{"formula": "ordered Hf0.5Zr0.5O2", "sg": "Pc, monoclinic", "case": "substitutional F on the O site neighboring substitutional Sc on the Hf site, polar orthorhombic phase, Hf and Zr in alternate (001) planes, charge +1, spin 1/2, on the O site with 2 Hf and 1 Zr at a mean 2.11 Å, about C1 symmetry, nucleus: Zr with 7 O at 2.09 to 2.24 Å, 2.16 Å from the atom with the most spin", "xc": "hybrid DFT (HSE06)", "remark": "a lower, rearranged state exists; the isotropic part is numerically unsure by about 3 MHz; the isotropic part lacks core polarization", "isotropic ⁹¹Zr HFCC [MHz]": 12.6}
{"formula": "ZrSiO4", "sg": "I41/amd", "case": "P on Si's site next to a vacancy of Zr, charge 0, spin 1/2, about C1 symmetry, nucleus: Zr with 8 O at 2.12 to 2.28 Å, 4.22 Å from the atom with the most spin", "xc": "DD-PBE0 on HSE06 geometries", "remark": "this charge is never the stable one; the isotropic part is numerically unsure by about 3 MHz; the isotropic part lacks core polarization", "isotropic ⁹¹Zr HFCC [MHz]": 0.76}